MnFe5Co2 (Cmm2) by MEAM (force field) -> lowest optical phonon at the zone centre (negative if imaginary) 39.99 cm⁻¹
BiTaO4 (P-1), Mo substituting for Bi (site 2 of 2), 1 in 4 by HISS (remark: doubtful: differences from other cells or methods may come from unequal k-meshes, smearings or other settings) -> largest spin moment on one atom 1.946 μB
VTe5 (Cmcm), free-standing 2D crystal, 2-layer-thick film by BEEF-vdW -> density of states within about 0.2 eV of the Fermi level 0.165 states/eV per atom, largest spin moment on one atom 1.237 μB
Ti3Ta4VC4 (P3m1), niobium substitutional on titanium (Nb_Ti) (site 1 of 3), 1 of 12 replaced by r2SCAN -> lattice constant a 3.065 Å, lattice constant c 19.50 Å, mean distance from the doped site to its 3 nearest neighbours 2.182 Å, change in volume per atom 0.261 %
La3Ga3Al (P-1), neutral aluminum on the gallium site (Al_Ga) (next to 1 Al and 1 Ga), 28-atom simulation cell, with respect to the elemental phases by PBEsol -> formation energy 0.6 eV
YAuIn (P-62m), (10-10) surface, 6.6 Å thick layer by MVS (remark: doubtful) -> density of states within about 0.2 eV of the Fermi level 1.075 states/eV per atom
iron platinum (C2/m), (100) surface, 8.6 Å thick layer by vdW-DF2 -> net magnetic moment 1.7 μB per atom
ScIr2Co (C2/m) by r2SCAN -> volume 15 Å³ per atom
Ca2Ni4InSb3 (P-4m2), neutral Sb-on-Ni antisite (site 2 of 3), 30-atom cell by HSE06 -> density of states within about 0.4 eV of the Fermi level 0.344 states/eV per atom
Ni8ZnSi2 (Immm), (001) surface, 15.8 Å thick layer by PBEsol -> surface energy 2.6 J/m²
TiNb3Al8 (Cm) by MS-PBEl (remark: doubtful: it includes the strain energy of another functional's geometry) -> energy of mixing from TiAl2 and NbAl2 in the Cmmm structure -2.427 meV/atom
CuPbAsO4 (P-1), (010) surface, 11.4 Å film by HLE16 -> ionization potential 6.9 eV